Relaxed structures from a DFT study of Zr at the coincidence interface of Ir(111) with β-Si3N4(0001)

They can include metastable forms and reference structures, such as a clean host or a free molecule. Learned potentials proposed many of the starting structures, and made any amorphous part.

A slab (Ir125N96Si72Zr), relaxed in r2SCAN with the first 67 atoms held:
294
Lattice="13.5935 0 0 -6.7967 11.7723 0 0 0 34.08" pbc="T T F"
N 4.512 0.007 15.265
N 11.263 1.143 15.309
N 2.021 1.412 15.267
N 6.974 1.462 15.267
Si 5.238 1.579 15.294
N 4.63 4.959 15.343
N 0.153 5.286 15.309
N 8.916 5.365 15.309
N -2.256 8.92 15.267
N 1.944 9.202 15.343
N 6.962 9.406 15.343
Si -1.286 10.365 15.294
Si -4.009 11.622 15.294
Si -1.24 2.526 15.41
Si 9.57 3.73 15.41
Si -1.59 5.539 15.41
Si 5.612 6.444 15.424
Si 2.74 7.608 15.424
Si 5.184 9.514 15.424
N 11.308 3.931 15.517
N 4.512 7.856 15.495
Si 10.638 0.276 16.682
Si 7.883 1.437 16.733
Si 1.588 2.211 16.733
N 4.718 2.366 16.71
N 2.419 3.825 16.675
Si 4.221 4.007 16.731
Si 1.216 5.178 16.682
Si 8.479 6.34 16.682
N 6.784 6.451 16.665
N 2.16 6.59 16.665
N -4.545 8.058 16.675
Si -2.731 8.146 16.733
Si 7.99 9.528 16.731
Si 1.325 10.032 16.731
N -0.345 10.422 16.71
N 4.593 10.525 16.665
N -4.431 10.778 16.71
N 2.068 11.683 16.675
N -0.155 2.509 16.801
N 9.012 2.798 16.801
N -2.118 6.487 16.801
Ir 4.514 1.592 18.641
Ir 10.074 1.666 18.585
Ir 0.295 3.995 18.585
Ir 9.963 6.134 18.585
Ir -3.658 10.989 18.641
Ir -0.913 10.986 18.641
Ir -0.835 1.588 18.661
Ir 8.554 3.848 18.661
Ir 7.115 6.255 18.73
Ir -0.98 6.359 18.661
Ir 1.825 6.401 18.73
Ir 4.596 10.91 18.73
Ir 11.308 3.931 18.84
Ir 3.032 3.961 18.783
Ir 5.827 3.951 18.783
Ir 8.624 8.521 18.783
Ir 0.473 8.669 18.783
Ir 7.236 10.947 18.783
Ir 1.879 11.084 18.783
Ir 1.815 1.53 18.889
Ir 7.179 1.582 18.889
Ir 4.49 6.31 18.857
Ir 3.184 8.647 18.857
Ir 5.862 8.61 18.857
Ir -2.255 8.682 18.889
N 11.312 3.901 6.525
Si 2.721 7.673 6.494
N 4.537 7.88 6.487
Si -1.166 10.253 6.482
N -2.301 11.728 6.487
N 11.309 1.054 6.705
N 2.025 1.401 6.718
N 6.962 1.365 6.739
N 4.463 5.057 6.727
N 8.916 5.389 6.718
N 6.982 9.317 6.717
N 0.088 5.653 6.785
N -1.957 8.716 6.802
Si 5.367 1.391 6.938
Si 5.314 6.402 6.938
Zr 0.161 8.015 6.887
N 1.968 9.182 6.867
Si 2.836 0.032 6.951
Si 12.127 2.401 6.96
Si 9.594 3.956 6.952
Si -1.501 5.357 7.026
Si 5.395 9.296 6.963
N 2.217 3.927 8.036
Si 3.996 4.119 8.037
N 9.034 7.87 8.049
N 9.077 0.042 8.092
Si 10.828 0.19 8.071
Si 7.992 1.43 8.06
Si 1.535 2.292 8.05
N 4.696 2.457 8.118
N -0.257 2.576 8.147
Si 1.204 5.352 8.098
Si 8.322 6.248 8.052
N 6.547 6.449 8.136
N 2.116 6.863 8.14
Si -2.824 8.048 8.103
Si 7.985 9.301 8.058
N -0.186 10.201 8.134
Si 1.608 10.218 8.144
N -4.472 10.685 8.143
N 9.069 2.874 8.15
N -2.12 6.385 8.229
N 4.684 10.302 8.156
N 4.542 0.003 9.503
N 4.508 7.83 9.525
Si -1.224 10.295 9.548
N 11.355 1.014 9.58
N 1.979 1.435 9.567
N 7.032 1.48 9.572
Si 5.263 1.637 9.591
Si -1.248 2.473 9.633
Si 9.505 3.768 9.625
N 11.294 3.926 9.56
N 4.519 4.934 9.561
N 0.202 5.38 9.594
N 8.766 5.375 9.57
Si 5.544 6.381 9.606
Si 2.719 7.695 9.571
N -2.28 8.865 9.582
N 2.043 9.321 9.62
N 7.013 9.331 9.576
Si 5.241 9.466 9.619
Si -4.041 11.598 9.598
Si -1.556 5.54 9.682
N 9.05 0.011 11.027
Si 10.814 0.182 11.018
Si 8.008 1.44 11.011
Si 1.527 2.312 11.003
N -0.248 2.494 11.045
N 4.75 2.498 11.01
N 9.037 2.895 11.044
N 2.245 3.932 11.008
Si 4.01 4.115 11.009
Si 1.214 5.373 11.023
Si 8.306 6.237 11.013
N 6.539 6.4 11.032
N 2.235 6.826 11.023
N 9.031 7.853 11.013
Si -2.804 8.041 11.023
Si 7.992 9.293 11.014
Si 1.53 10.161 11.041
N -0.244 10.314 11.005
N 4.745 10.334 11.041
N -4.553 10.734 11.014
N -2.06 6.418 11.075
N 4.513 0.008 12.417
N 2 1.442 12.441
N 7.011 1.464 12.443
Si 5.238 1.628 12.447
N -2.278 8.889 12.449
Si -1.241 10.341 12.44
N 11.33 1.042 12.456
Si -1.244 2.491 12.497
Si 9.542 3.754 12.495
N 11.31 3.931 12.502
N 4.526 4.971 12.456
N 0.21 5.39 12.461
N 8.797 5.362 12.453
Si -1.555 5.55 12.514
Si 5.553 6.421 12.488
Si 2.746 7.666 12.483
N 4.511 7.854 12.486
N 2.008 9.282 12.477
N 6.998 9.313 12.462
Si 5.229 9.474 12.494
Si -4.05 11.596 12.45
N 9.049 -0.001 13.933
Si 10.815 0.193 13.898
Si 8.01 1.445 13.882
Si 1.519 2.318 13.88
N -0.253 2.485 13.932
N 4.744 2.498 13.873
N 9.041 2.898 13.931
N 2.252 3.94 13.928
Si 4.033 4.121 13.905
Si 1.203 5.373 13.9
Si 8.316 6.227 13.896
N -2.048 6.415 13.941
N 6.557 6.424 13.914
N 2.252 6.797 13.915
N 9.031 7.854 13.929
Si -2.792 8.033 13.885
Si 7.985 9.307 13.907
Si 1.516 10.139 13.914
N -0.245 10.335 13.873
N 4.728 10.343 13.918
N -4.558 10.734 13.875
Ir 11.317 0.819 20.842
Ir 0.403 5.487 20.844
Ir 8.613 5.475 20.843
Ir 0.422 0.786 20.996
Ir 3.198 0.764 20.95
Ir 5.829 0.762 20.952
Ir 8.602 0.817 21.022
Ir -0.931 3.138 21.004
Ir 1.762 3.138 21.019
Ir 4.485 3.136 20.956
Ir 9.948 3.147 21.004
Ir 7.237 3.155 20.995
Ir -2.279 5.496 21.004
Ir 3.113 5.493 20.971
Ir 5.866 5.467 20.985
Ir -3.624 7.824 21.019
Ir -0.919 7.839 20.997
Ir 7.252 7.818 20.971
Ir 1.772 7.87 20.983
Ir 4.512 7.851 21.019
Ir -4.985 10.185 20.954
Ir 0.444 10.232 20.955
Ir 3.17 10.242 20.973
Ir 5.899 10.217 20.986
Ir -2.286 10.257 20.953
Ir 1.791 -0.001 23.195
Ir 4.513 0.003 23.216
Ir 7.23 0.009 23.178
Ir 9.956 -0.001 23.189
Ir 0.423 2.351 23.202
Ir 3.149 2.353 23.179
Ir 5.869 2.363 23.196
Ir 8.591 2.371 23.204
Ir 11.303 2.352 23.187
Ir -0.918 4.71 23.184
Ir 1.794 4.722 23.189
Ir 4.5 4.707 23.186
Ir 7.221 4.724 23.196
Ir 9.948 4.72 23.185
Ir -2.273 7.059 23.203
Ir 0.449 7.069 23.196
Ir 3.142 7.075 23.193
Ir 5.87 7.054 23.192
Ir 8.582 7.062 23.19
Ir -3.638 9.418 23.178
Ir -0.92 9.421 23.196
Ir 1.795 9.436 23.186
Ir 4.526 9.426 23.194
Ir 7.243 9.414 23.186
Ir 5.867 11.762 23.195
Ir 1.791 1.57 25.412
Ir 4.506 1.572 25.39
Ir 7.227 1.578 25.412
Ir 9.953 1.58 25.392
Ir 12.666 1.572 25.402
Ir 0.428 3.928 25.391
Ir 3.143 3.927 25.394
Ir 5.871 3.93 25.4
Ir 8.589 3.933 25.403
Ir 11.309 3.928 25.403
Ir -0.921 6.281 25.403
Ir 1.788 6.282 25.404
Ir 4.51 6.282 25.402
Ir 7.235 6.279 25.404
Ir 9.953 6.277 25.393
Ir -2.279 8.638 25.412
Ir 0.436 8.636 25.4
Ir 3.154 8.639 25.401
Ir 5.874 8.636 25.402
Ir 8.597 8.629 25.395
Ir -3.639 10.988 25.39
Ir -0.924 10.999 25.39
Ir 1.797 11.002 25.395
Ir 4.514 10.998 25.403
Ir 7.23 10.991 25.4
Ir 0.436 0.785 27.581
Ir 3.156 0.786 27.575
Ir 5.87 0.786 27.576
Ir 8.59 0.795 27.574
Ir 11.305 0.787 27.574
Ir -0.929 3.146 27.576
Ir 1.787 3.139 27.572
Ir 4.513 3.146 27.56
Ir 7.228 3.143 27.579
Ir 9.954 3.146 27.577
Ir -2.284 5.491 27.576
Ir 0.439 5.495 27.575
Ir 3.149 5.498 27.569
Ir 5.871 5.494 27.576
Ir 8.591 5.501 27.575
Ir -3.638 7.85 27.573
Ir 7.232 7.848 27.568
Ir -0.926 7.855 27.578
Ir 1.79 7.852 27.575
Ir 4.513 7.852 27.576
Ir -5.006 10.206 27.56
Ir -2.284 10.209 27.577
Ir 0.437 10.205 27.559
Ir 3.155 10.209 27.568
Ir 5.876 10.21 27.575

A slab (Ir125N96Si72Zr), relaxed in r2SCAN with the first 67 atoms held:
294
Lattice="13.5935 0 0 -6.7967 11.7723 0 0 0 34.08" pbc="T T F"
N 4.512 0.007 15.265
N 11.263 1.143 15.309
N 2.021 1.412 15.267
N 6.974 1.462 15.267
Si 5.238 1.579 15.294
N 4.63 4.959 15.343
N 0.153 5.286 15.309
N 8.916 5.365 15.309
N -2.256 8.92 15.267
N 1.944 9.202 15.343
N 6.962 9.406 15.343
Si -1.286 10.365 15.294
Si -4.009 11.622 15.294
Si -1.24 2.526 15.41
Si 9.57 3.73 15.41
Si -1.59 5.539 15.41
Si 5.612 6.444 15.424
Si 2.74 7.608 15.424
Si 5.184 9.514 15.424
N 11.308 3.931 15.517
N 4.512 7.856 15.495
Si 10.638 0.276 16.682
Si 7.883 1.437 16.733
Si 1.588 2.211 16.733
N 4.718 2.366 16.71
N 2.419 3.825 16.675
Si 4.221 4.007 16.731
Si 1.216 5.178 16.682
Si 8.479 6.34 16.682
N 6.784 6.451 16.665
N 2.16 6.59 16.665
N -4.545 8.058 16.675
Si -2.731 8.146 16.733
Si 7.99 9.528 16.731
Si 1.325 10.032 16.731
N -0.345 10.422 16.71
N 4.593 10.525 16.665
N -4.431 10.778 16.71
N 2.068 11.683 16.675
N -0.155 2.509 16.801
N 9.012 2.798 16.801
N -2.118 6.487 16.801
Ir 4.514 1.592 18.641
Ir 10.074 1.666 18.585
Ir 0.295 3.995 18.585
Ir 9.963 6.134 18.585
Ir -3.658 10.989 18.641
Ir -0.913 10.986 18.641
Ir -0.835 1.588 18.661
Ir 8.554 3.848 18.661
Ir 7.115 6.255 18.73
Ir -0.98 6.359 18.661
Ir 1.825 6.401 18.73
Ir 4.596 10.91 18.73
Ir 11.308 3.931 18.84
Ir 3.032 3.961 18.783
Ir 5.827 3.951 18.783
Ir 8.624 8.521 18.783
Ir 0.473 8.669 18.783
Ir 7.236 10.947 18.783
Ir 1.879 11.084 18.783
Ir 1.815 1.53 18.889
Ir 7.179 1.582 18.889
Ir 4.49 6.31 18.857
Ir 3.184 8.647 18.857
Ir 5.862 8.61 18.857
Ir -2.255 8.682 18.889
N 4.539 0.025 6.505
Si -1.231 2.467 6.494
N 11.276 3.94 6.487
N 4.565 7.869 6.506
Si 5.266 9.588 6.503
N 7.008 1.442 6.696
N 4.551 5.011 6.723
N 0.167 5.293 6.73
N 8.804 5.338 6.721
N -2.356 8.979 6.71
N 2.113 9.293 6.742
N 1.839 1.208 6.776
N 6.992 9.667 6.808
Zr 13.352 0.08 6.894
N 11.436 1.058 6.872
Si 5.431 1.482 6.943
Si -1.425 5.35 6.939
Si -1.449 10.281 6.936
Si 9.621 3.977 6.963
Si 5.331 6.396 6.967
Si 2.886 7.9 6.952
Si -3.909 11.749 7.01
N 2.267 3.912 8.036
Si 1.212 5.356 8.041
N 9.032 7.84 8.048
Si -2.801 8.033 8.045
N 8.998 0.016 8.092
Si 10.716 0.23 8.148
Si 7.995 1.458 8.063
Si 1.54 2.322 8.091
N -0.226 2.353 8.139
N 4.677 2.445 8.129
Si 4.026 4.139 8.053
Si 8.317 6.215 8.062
N -2.085 6.395 8.135
N 2.303 6.789 8.136
Si 8.007 9.251 8.107
Si 1.542 10.153 8.063
N -0.247 10.362 8.133
N 9.107 2.856 8.156
N 6.553 6.51 8.161
N 4.823 10.454 8.152
N -4.503 10.699 8.209
N -2.26 3.94 9.526
N 4.502 7.882 9.532
N -2.273 11.769 9.527
N 11.278 1.055 9.622
N 2.015 1.441 9.583
N 7.019 1.503 9.569
Si 5.258 1.636 9.61
Si -1.249 2.457 9.571
Si 9.549 3.758 9.62
N 4.544 4.953 9.574
N 0.245 5.403 9.564
N 8.775 5.358 9.579
Si -1.523 5.563 9.606
Si 5.548 6.428 9.62
Si 2.729 7.689 9.612
N -2.268 8.854 9.559
N 1.982 9.297 9.579
N 7.029 9.314 9.589
Si 5.265 9.513 9.57
Si -1.241 10.296 9.602
Si -4.045 11.607 9.66
N 9.039 0.004 11.027
Si 10.805 0.187 11.041
Si 8.01 1.447 11.008
Si 1.517 2.321 11.013
N -0.254 2.477 11.025
N 4.745 2.501 11.017
N 9.049 2.892 11.043
N 2.25 3.935 11.008
Si 4.013 4.127 11.014
Si 1.213 5.372 11.009
Si 8.315 6.229 11.013
N -2.04 6.413 11.033
N 6.546 6.42 11.041
N 2.245 6.818 11.036
N 9.044 7.846 11.013
Si -2.786 8.026 11.003
Si 7.998 9.274 11.034
Si 1.529 10.157 11.021
N -0.245 10.32 11.016
N 4.758 10.346 11.032
N -4.563 10.73 11.046
N 4.511 0.009 12.422
N 1.999 1.445 12.447
N 7.011 1.469 12.442
N 0.212 5.388 12.45
N -2.273 8.883 12.438
N 11.325 1.043 12.471
Si 5.239 1.632 12.454
Si -1.243 2.49 12.481
Si 9.546 3.751 12.493
N 11.311 3.931 12.493
N 4.531 4.974 12.461
N 8.799 5.36 12.456
Si -1.554 5.548 12.487
Si 5.558 6.426 12.494
Si 2.75 7.666 12.492
N 4.511 7.855 12.489
N 2.008 9.281 12.463
N 6.999 9.305 12.469
Si 5.228 9.478 12.485
Si -1.245 10.337 12.452
Si -4.054 11.6 12.471
Si 10.817 0.192 13.904
Si 8.012 1.446 13.882
Si 1.514 2.321 13.884
N -0.256 2.487 13.928
N 4.743 2.5 13.876
N 9.042 2.898 13.931
N 2.251 3.942 13.928
Si 4.031 4.123 13.908
Si 1.198 5.373 13.895
Si 8.319 6.226 13.897
N -2.044 6.411 13.927
N 6.559 6.425 13.918
N 2.25 6.798 13.916
N 9.034 7.854 13.928
Si -2.787 8.028 13.88
Si 7.985 9.302 13.913
Si 1.519 10.138 13.909
N -0.243 10.333 13.873
N 4.727 10.341 13.916
N -4.559 10.732 13.884
N 2.252 11.77 13.932
Ir 11.317 0.819 20.842
Ir 0.403 5.487 20.843
Ir 8.613 5.475 20.843
Ir 0.423 0.786 20.996
Ir 3.198 0.764 20.95
Ir 5.829 0.761 20.952
Ir 8.603 0.817 21.022
Ir -0.93 3.137 21.004
Ir 1.762 3.138 21.02
Ir 4.486 3.136 20.956
Ir 9.948 3.147 21.004
Ir 7.238 3.154 20.995
Ir -2.279 5.495 21.004
Ir 3.113 5.493 20.971
Ir 5.867 5.467 20.985
Ir -3.623 7.824 21.019
Ir -0.919 7.839 20.997
Ir 7.252 7.818 20.971
Ir 1.773 7.87 20.983
Ir 4.512 7.851 21.019
Ir -4.985 10.185 20.954
Ir 0.444 10.231 20.955
Ir 3.171 10.242 20.973
Ir 5.899 10.216 20.986
Ir -2.286 10.257 20.953
Ir 1.791 -0.001 23.195
Ir 4.513 0.003 23.216
Ir 7.231 0.009 23.178
Ir 0.423 2.35 23.202
Ir 3.15 2.353 23.179
Ir 5.87 2.362 23.196
Ir 8.591 2.371 23.204
Ir 11.304 2.351 23.187
Ir -0.917 4.709 23.185
Ir 1.794 4.721 23.189
Ir 4.5 4.707 23.186
Ir 7.222 4.723 23.196
Ir 9.948 4.719 23.185
Ir -2.273 7.059 23.203
Ir 0.449 7.068 23.196
Ir 3.143 7.075 23.193
Ir 5.87 7.053 23.192
Ir 8.583 7.061 23.19
Ir -3.638 9.418 23.178
Ir -0.92 9.42 23.196
Ir 1.796 9.435 23.186
Ir 4.526 9.425 23.194
Ir 7.243 9.413 23.186
Ir 3.159 11.771 23.189
Ir 5.868 11.762 23.195
Ir 1.792 1.569 25.412
Ir 4.506 1.571 25.39
Ir 7.228 1.578 25.412
Ir 9.953 1.58 25.392
Ir 12.666 1.571 25.403
Ir 0.428 3.928 25.391
Ir 3.144 3.926 25.394
Ir 5.872 3.93 25.4
Ir 8.59 3.932 25.403
Ir 11.309 3.928 25.403
Ir -0.92 6.28 25.403
Ir 1.789 6.281 25.404
Ir 4.511 6.282 25.402
Ir 7.236 6.278 25.404
Ir 9.953 6.277 25.393
Ir -2.279 8.637 25.412
Ir 0.436 8.636 25.4
Ir 3.154 8.639 25.401
Ir 5.875 8.635 25.402
Ir 8.598 8.629 25.395
Ir -3.638 10.987 25.39
Ir -0.923 10.998 25.39
Ir 1.798 11.001 25.395
Ir 4.514 10.997 25.404
Ir 7.23 10.99 25.4
Ir 0.437 0.784 27.581
Ir 3.157 0.786 27.575
Ir 5.87 0.785 27.576
Ir 8.591 0.794 27.574
Ir 11.305 0.786 27.574
Ir -0.928 3.145 27.576
Ir 1.788 3.138 27.572
Ir 4.514 3.145 27.56
Ir 7.229 3.143 27.579
Ir 9.954 3.145 27.577
Ir -2.283 5.491 27.577
Ir 0.439 5.494 27.575
Ir 3.15 5.498 27.569
Ir 5.872 5.493 27.576
Ir 8.592 5.501 27.575
Ir -3.637 7.849 27.573
Ir 7.232 7.847 27.568
Ir -0.925 7.854 27.578
Ir 1.791 7.851 27.575
Ir 4.513 7.852 27.576
Ir -5.006 10.205 27.56
Ir -2.284 10.209 27.577
Ir 0.438 10.204 27.559
Ir 3.156 10.208 27.568
Ir 5.877 10.209 27.575
